DFT results

Compound & Theory & Nearest neighbours (V–O) [Å] \\
\hline
shcherbinaite (V$_2$O$_5$) & r2SCAN+rVV10 & 1.58 \\